Computed values

Within DD-PBE0 on HSE06 geometries, Be substituting for Ga next to Ti substituting for Ga in β-gallia (defect charge +1, electron spin 1/2, sites Ga (CN 4, ⟨Ga–O⟩ = 1.84 Å) and Ga (CN 6, ⟨Ga–O⟩ = 2.00 Å), point symmetry close to Cs) is found to have a total spin population on the Be atoms of -0.01 electrons, a total spin population on the Ga atoms of -0.01 electrons, a total spin population on the O atoms of 1.02 electrons and a total spin population on the Ti atoms of 0.00 electrons.